## hydroxylated monoclinic HfO2(-111), with 2.3 terminal OH and 2.3 bridging OH per nm², band of the rock of CH3 bonded to C (mixed with the twist of CH2 bonded to Al and C; wag of CH2 bonded to Al and C; the lower in wavenumber of 2 such; 4 modes per cell) at the reacting site after the step O-H* + AlEt3 → O-AlEt2* + C2H6, 1.3 nm² cell
r2SCAN+rVV10 results
remark: the product may have lower forms
fraction of the band's vibrational character from the assigned motion: 55 %

## SiO2(101) (α-cristobalite, 4.9 single silanols/nm²), band of the Hf-O stretch of OH bonded to Hf (the 3rd highest in wavenumber of 3 such; one mode per cell) at the reacting site after the step O-Hf(C5H5)(OH)2* + H2O → O-Hf(OH)3* + CpH (earlier: HfCp(NMe2)3 binds at O-H and loses NMe2 as HNMe2, then H2O replaces the grafted group's NMe2 with OH, releasing HNMe2 (twice)), computational cell 1.6 nm² in area
r2SCAN+rVV10 results
remark: the product may have lower forms; less sure, as it couples to atoms that were held
fraction of the band's vibrational character from the assigned motion: 56 %

## Si(100)-(2×1)-H phase with all dimers doubly occupied as H–Si–Si–H, band of the rock of CH3 bonded to C (mixed with the rock of CH2 bonded to two C; twist of CH2 bonded to two C; one mode per cell) at the reacting site after the step Si-H* + Ru(EtCp)(dmpd) → Si-Ru(EtCp)* + Hdmpd (dmpd = 2,4-dimethylpentadienyl), computational cell 1.2 nm² in area
r2SCAN+rVV10 results
remark: the product may have lower forms
fraction of the band's vibrational character from the assigned motion: 40 %

## Ir(111) + 1/4 ML O (fcc hollows, 2×2), band of the rock of CH2 bonded to two C (mixed with the rock of CH3 bonded to C; the lower in wavenumber of 2 such; one mode per cell) at the reacting site after the step Ru(EtCp)2 → C14H17Ru* + H* (Ru(EtCp)2 dissociates at a C-H bond of an ethyl's CH3), computational cell 1.0 nm² in area
r2SCAN+rVV10 results
remark: the product may have lower forms
fraction of the band's vibrational character from the assigned motion: 51 %